Q: What does HSE06 give for V_{Zn}-W_{In} in InGaZnO4 (P2/m, monoclinic) (Ga and Zn ordered in rows, charge +2, spin 1/2, on the In site with 6 O at a mean 2.19 Å, about C1 symmetry, nucleus: Ga with 4 O at 1.85 to 1.88 Å, 2.54 Å from the atom with the most spin) (remark: not fully relaxed; the isotropic part lacks core polarization)?
A: The principal ⁶⁹Ga hyperfine value (smallest in size) is -47.7 MHz, the principal ⁶⁹Ga hyperfine value (middle in size) is -49.2 MHz and the principal ⁶⁹Ga hyperfine value (largest in size) is -50.7 MHz.

Q: What does HSE06 give for F on N's site next to a vacancy of Ga in wurtzite GaN (P63mc) (charge +2, spin 3/2, about Cs symmetry, nucleus: Ga with 4 N at 1.93 to 1.94 Å, 1.93 Å from the atom with the most spin, mean of 2 alike, the higher in isotropic coupling's size of 2 such) (remark: a state with opposed spins is lower; the ground state is unsure; the isotropic part lacks core polarization)?
A: The principal ⁶⁹Ga hyperfine value (smallest in size) is -35.8 MHz, the principal ⁶⁹Ga hyperfine value (middle in size) is -35.8 MHz and the principal ⁶⁹Ga hyperfine value (largest in size) is -37.0 MHz.

Task: estimate the HSE06 result for Ga_{Si} in quartz (SiO2) (P3221, trigonal) (charge +1, spin 1, about C1 symmetry, nucleus: Ga with 4 O at 1.74 to 1.93 Å, part of the defect, 1.89 Å from the atom with the most spin) (remark: HSE06, which gave the structure, may spread the hole too far; the isotropic part lacks core polarization).
Answer: principal ⁶⁹Ga hyperfine value (smallest in size) -73.6 MHz, principal ⁶⁹Ga hyperfine value (middle in size) -76.6 MHz and principal ⁶⁹Ga hyperfine value (largest in size) -78.3 MHz

Q: What does HSE06 give for Ni_{Ga} in monoclinic Ga2O3 (charge 0, spin 1/2, on the Ga site with 6 O at a mean 2.00 Å, about C1 symmetry, nucleus: Ga with 6 O at 1.90 to 2.12 Å, 3.04 Å from the atom with the most spin) (remark: the isotropic part lacks core polarization)?
A: The principal ⁶⁹Ga hyperfine value (smallest in size) is -12.3 MHz, the principal ⁶⁹Ga hyperfine value (middle in size) is -12.6 MHz and the principal ⁶⁹Ga hyperfine value (largest in size) is -14.2 MHz.

Task: estimate the HSE06 result for interstitial C in zinc-blende GaAs (F-43m) (charge 0, spin 1, about Cs symmetry, nucleus: Ga with 1 C at 1.97 Å and 3 As at 2.43 to 2.54 Å, 1.97 Å from the atom with the most spin, the lower in isotropic coupling's size of 2 such) (remark: the isotropic part lacks core polarization).
Answer: principal ⁶⁹Ga hyperfine value (smallest in size) 69.0 MHz, principal ⁶⁹Ga hyperfine value (middle in size) 69.5 MHz and principal ⁶⁹Ga hyperfine value (largest in size) 81.1 MHz

Q: What does HSE06 give for V_{P}-V_{Ga} in GaP (charge -1, spin 1/2, about Cs symmetry, nucleus: Ga with 3 P at 2.31 to 2.32 Å, 4.21 Å from the atom with the most spin) (remark: this charge is never the stable one; the isotropic part lacks core polarization)?
A: The principal ⁶⁹Ga hyperfine value (smallest in size) is 31.9 MHz, the principal ⁶⁹Ga hyperfine value (middle in size) is 32.6 MHz and the principal ⁶⁹Ga hyperfine value (largest in size) is 109 MHz.

Task: estimate the HSE06 result for Ga on Si's site in 4H-SiC (P63mc) (4H polytype, charge 0, spin 1/2, on the hexagonal site of Si, about C1 symmetry, nucleus: Ga with 4 C at 1.98 to 2.06 Å, part of the defect, 2.06 Å from the atom with the most spin) (remark: the isotropic part lacks core polarization).
Answer: principal ⁶⁹Ga hyperfine value (smallest in size) -77.2 MHz, principal ⁶⁹Ga hyperfine value (middle in size) -151 MHz and principal ⁶⁹Ga hyperfine value (largest in size) -152 MHz

Q: What does HSE06 give for Ga on Hf's site in HfZrO4 (Pc) (polar orthorhombic phase, Hf and Zr in alternate (001) planes, charge +1, spin 1, about C1 symmetry, nucleus: Ga with 5 O at 1.90 to 2.04 Å, part of the defect, 2.01 Å from the atom with the most spin) (remark: a lower, rearranged state exists; the isotropic part lacks core polarization)?
A: The principal ⁶⁹Ga hyperfine value (smallest in size) is -48.1 MHz, the principal ⁶⁹Ga hyperfine value (middle in size) is -49.2 MHz and the principal ⁶⁹Ga hyperfine value (largest in size) is -50.6 MHz.

Task: estimate the HSE06 result for Ga_{In} in c-In2O3 (charge +1, spin 1/2, on the In site with 6 O at a mean 2.18 Å, about C1 symmetry, nucleus: Ga with 6 O at 1.97 to 2.13 Å, part of the defect, 2.13 Å from the atom with the most spin) (remark: the isotropic part lacks core polarization).
Answer: principal ⁶⁹Ga hyperfine value (smallest in size) -44.2 MHz, principal ⁶⁹Ga hyperfine value (middle in size) -45.5 MHz and principal ⁶⁹Ga hyperfine value (largest in size) -46.9 MHz

Q: What does HSE06 give for Ga on Si's site in β-Si3N4 (P63/m) (charge 0, spin 1/2, about Cs symmetry, nucleus: Ga with 4 N at 1.85 to 1.95 Å, part of the defect, 1.95 Å from the atom with the most spin) (remark: the isotropic part lacks core polarization)?
A: The principal ⁶⁹Ga hyperfine value (smallest in size) is -55.1 MHz, the principal ⁶⁹Ga hyperfine value (middle in size) is -57.4 MHz and the principal ⁶⁹Ga hyperfine value (largest in size) is -61.8 MHz.